First-principles data

1. gaseous MgH(NiPr2), name: (diisopropylamido)hydridomagnesium: ωB97X-D3(BJ) Hirshfeld atomic charge of Mg 0.51 e, Hirshfeld charge of the monatomic H ligand on the Mg center -0.26 e, summed Hirshfeld atomic charges of the diisopropylamido ligand -0.25 e